DFT results

Calculations on an isolated pair of neutral H and Ag atoms (lowest electronic state found, relative to the separate atoms) with scalar-relativistic r2SCAN (remark: not checked against measurements) yield a pair potential V(r) at r = 1.2 Å of -0.475 eV and a pair potential V(r) at r = 1.3 Å of -1.523 eV.
With scalar-relativistic r2SCAN, we obtain for a free pair of neutral neon and yttrium atoms (zero of energy at infinitely separated atoms, lowest electronic state obtained) (remark: not checked against measurements) a pair potential V(r) at r = 0.2 Å of 7484.4 eV, a pair potential V(r) at r = 0.25 Å of 4700.2 eV, a pair potential V(r) at r = 0.3 Å of 3077.0 eV, a pair potential V(r) at r = 0.35 Å of 2096.3 eV, a pair potential V(r) at r = 0.4 Å of 1484.6 eV and a pair potential V(r) at r = 0.45 Å of 1088.1 eV.
Calculations on an isolated pair of neutral In and Ir atoms (lowest electronic state found, relative to the separate atoms) with scalar-relativistic PBE0 (remark: not checked against measurements; lacks spin-orbit coupling, which matters here) yield a pair potential V(r) at r = 1.8 Å of 6.574 eV, a pair potential V(r) at r = 2 Å of 0.529 eV, a pair potential V(r) at r = 2.2 Å of -1.762 eV and a pair potential V(r) at r = 2.4 Å of -2.573 eV.
With scalar-relativistic CCSD(T), we obtain for a free pair of neutral chlorine and lutetium atoms (zero of energy at infinitely separated atoms, lowest electronic state obtained) (remark: not checked against measurements) a pair potential V(r) at r = 2 Å of -4.192 eV.